{"compound": "the gas-phase abstraction Ir(Me-amd)(CO)2 + O → Ir(CH3NC(CH2)NCH3)(CO)2 + OH", "system": "Me-amd: N,N'-dimethylacetamidinate", "method": "PW6B95-D3(BJ)//ωB97X-D3(BJ)", "remark": "the same calculation in ωB97M-V missed its lab check on activation energies", "transition-state enthalpy relative to the separated reactants at 298 K for the triplet pathway [kJ/mol]": -26.7}
{"compound": "amorphous In-Ga-Zn oxide (In:Ga:Zn = 10:1:1)", "system": "In atom (neighbours O at 1.98, 1.99, 2.08 and 2.10 Å; nearest metal In at 3.20 Å; 5.45 Å from the defect) at an O vacancy holding one H (charge 0; as H on metal; the missing O was bonded to 2 In and 1 Ga; nearest metals Ga at 2.1 Å, In at 2.4 Å, In at 2.8 Å, In at 3.2 Å and In at 3.5 Å)", "method": "r2SCAN", "remark": "a learned potential made the glass; it may ionize in a larger cell; this form is never the stable one in HSE06", "l = 0 component of the spin population in the atom's PAW augmentation sphere [electrons]": 0.003, "p-projected spin density integrated over the atomic PAW sphere [electrons]": -0.001, "d-orbital spin population in the atom's PAW sphere [electrons]": 0.000}
{"compound": "Ta2C", "space_group": "#164", "system": "Mg solute, Δμi ≤ 0 and vacancy E_f ≥ 0 as the only bounds on the rich limits, no limits from other compounds", "method": "r2SCAN", "remark": "not checked against measurements", "activation energy for interstitial diffusion at equilibrium under Ta-rich conditions, referenced to the most stable site [eV]": 8.24, "activation energy for interstitial diffusion at equilibrium under C-rich conditions, referenced to the most stable site [eV]": 9.34}
{"compound": "amorphous InGaZnO_x (In/Ga/Zn molar ratio 1/4/1)", "system": "O atom (bonded to 1 In, 1 Ga and 1 Zn; 1.52 Å from the defect) at interstitial H (charge +1; as a hydroxyl; nearest metals Ga at 2.3 Å, In at 2.5 Å, In at 2.5 Å, Ga at 2.6 Å and Ga at 2.8 Å)", "method": "HSE06 on r²SCAN geometries", "remark": "such values missed their lab check; a learned potential made the glass", "oxygen-17 quadrupolar coupling C_Q [MHz]": 3.53}
{"compound": "amorphous ternary oxide containing indium and gallium in a mole ratio of 1 to 5", "system": "O atom (neighbours Ga at 1.84 Å (which has 4 O), Ga at 1.84 Å (4 O), Ga at 1.96 Å (5 O); 2.37 Å from the defect) at an O vacancy (charge +2; the missing O was bonded to 3 Ga; nearest metals Ga at 2.1 Å, Ga at 2.3 Å, Ga at 2.7 Å, Ga at 2.7 Å and Ga at 3.8 Å), broadened by 1 eV, energy scale aligned to the experimental peak of ZnO", "method": "r²SCAN with half a core hole", "remark": "not checked against measurements; a learned potential made the glass", "σ_peak (O K-edge absorption, 1st of 2 peaks) [Mb]": 1.46, "O K-edge XAS intensity at the top of peak 2 of 2 (as a cross section) [Mb]": 0.82}
{"compound": "single titanium adatom at an A-type step, with its square microfacet, on Al(111)", "method": "transition-state theory on RPBE with r²SCAN+rVV10's prefactor", "remark": "the same calculation in r2SCAN+rVV10 missed its lab check on barriers; the adatom is metastable, as it's lower once it enters or rearranges the surface", "rate constant k(25 °C) per path for hops along the step's lower edge [s⁻¹]": 6.6e+06, "rate constant k(100 °C) per path for hops along the step's lower edge [s⁻¹]": 9.6e+07, "rate constant k(250 °C) per path for hops along the step's lower edge [s⁻¹]": 2.1e+09, "rate constant k(400 °C) per path for hops along the step's lower edge [s⁻¹]": 1.1e+10}
{"compound": "clean (110) surface of molybdenum", "system": "band of the antisymmetric C-H stretch of CH3 bonded to N (2 modes per cell) at the reacting site before the step NMe2* → MeN=CH2* + H* (earlier: NMe2 is adsorbed alone), cell area 1.1 nm²", "method": "r²SCAN+rVV10", "remark": "not checked against measurements", "absolute IR intensity A per cell (E-field perpendicular to the surface) [km/mol]": 2.0}
{"compound": "wurtzite AlN", "space_group": "P63mc", "system": "Hf on Al's site next to Sc on Al's site, charge 0, spin 1/2, about C1 symmetry", "method": "HSE06", "total net spin on aluminum atoms [electrons]": 0.16, "total net spin on hafnium atoms [electrons]": 0.27, "total net spin on nitrogen atoms [electrons]": 0.26, "total net spin on scandium atoms [electrons]": 0.31}
{"compound": "gas-phase reaction Ir[MeC(NMe)2](CO)2 + CH3 → Ir(CH3NC(CH3)NCH2)(CO)2 + CH4", "system": "Me-amd: N,N'-dimethylacetamidinate", "method": "ωB97X-D3(BJ)", "Hirshfeld charge of Ir in the first product [e]": 0.03, "C-H bond length in the second product (bond formed by the reaction) [Å]": 1.10, "BO_Mayer(C–H) of the new bond in product 2": 1.00, "Hirshfeld (stockholder) charge on the second product's C atom [e]": -0.17}
{"compound": "amorphous In-Ga-Zn oxide (In:Ga:Zn = 1:2:1)", "system": "In atom (bonded to 5 O and 1 H; to 6 O without the defect; 1.97 Å from the defect) at an O vacancy holding one H (charge +1; as H on metal; the missing O was bonded to 2 In, 1 Ga and 1 Zn; nearest metals Zn at 2.0 Å, In at 2.2 Å, In at 2.3 Å, Ga at 2.5 Å and In at 3.3 Å)", "method": "r2SCAN", "remark": "not checked against measurements; a learned potential made the glass; without the cell's charged background, about 0.2 eV higher per unit of positive charge; with the core hole its sign may differ", "initial-state In 1s core-level binding energy shift relative to the In average in the defect-free film [eV]": -0.03, "initial-state In 1s core-level binding energy shift relative to the same atom in the defect-free structure [eV]": 0.26}
{"compound": "amorphous ternary oxide containing indium and gallium in a mole ratio of 1 to 1", "system": "O atom (bonded to 3 In; 3.13 Å from the defect) at an O vacancy (charge 0; the missing O was bonded to 2 In and 2 Ga; nearest metals In at 2.0 Å, Ga at 2.0 Å, Ga at 2.4 Å, In at 2.9 Å and In at 3.4 Å)", "method": "r2SCAN", "remark": "not checked against measurements; a learned potential made the glass; with the core hole its sign may differ", "initial-state O 1s core-level binding energy shift relative to the O average in the defect-free film [eV]": -0.31, "initial-state O 1s core-level binding energy shift relative to the same atom in the defect-free structure [eV]": -0.12}
{"compound": "H_i near the interface of Al0.5Ga0.5N grown pseudomorphically on GaN(0001)", "system": "Ga-polar (0001) GaN/Al0.5Ga0.5N interface #1, site 2.7 Å into GaN, 1-fold coordinated to N at q = +1, 3-fold to Ga at q = -1", "method": "TASK", "remark": "one site in one model; its depth differs with its charge; the same calculation in HSE06 missed its lab check", "Hubbard U of the defect level, U_eff, with q = 0 as the middle charge state [eV]": -1.92}
{"compound": "GaSb-I", "system": "K substitutional on Ga (K_{Ga})", "method": "DD-RSH-CAM", "shortest K–Sb separation, defect charge 0 [Å]": 3.04, "K dopant offset from the lattice site at q = 0 [Å]": 1.53, "shortest K–Sb separation, defect charge -2 [Å]": 2.99, "K dopant offset from the lattice site at q = -2 [Å]": 1.43}
{"compound": "amorphous In-Ga oxide (In:Ga = 2:1)", "system": "O atom (bonded to 3 In; 3.85 Å from the defect) at an O vacancy (charge +2; the missing O was bonded to 3 In; nearest metals In at 1.8 Å, In at 2.1 Å, In at 2.5 Å, In at 3.3 Å and Ga at 3.3 Å)", "method": "r2SCAN", "remark": "not checked against measurements; a learned potential made the glass; includes a lasting rearrangement of the glass; without the cell's charged background, about 0.2 eV higher per unit of positive charge; with the core hole its sign may differ", "initial-state O 1s core-level binding energy shift relative to the O average in the defect-free film [eV]": -0.33, "initial-state O 1s core-level binding energy shift relative to the same atom in the defect-free structure [eV]": -0.29}
{"compound": "alpha-quartz SiO2", "space_group": "#154", "system": "Zr–Li defect pair (Zr_{Si}–Li_{i}), charge 0, spin 1/2, about C2 symmetry, nucleus: O with 2 Si at 1.60 to 1.62 Å, 3.86 Å from the atom with the most spin, mean of 2 alike", "method": "r²SCAN on HSE06 geometries", "¹⁷O nuclear quadrupole coupling e²Qq/h [MHz]": -4.81, "atomic spin population (Voronoi partitioning) [electrons]": 0.002}
{"compound": "zinc-blende ZnSe", "space_group": "F-43m", "system": "interstitial Au", "method": "r2SCAN", "remark": "a lower state may be missing", "number of unpaired electrons in the +1 charge state": 0.0, "number of unpaired electrons in the 0 charge state": 1}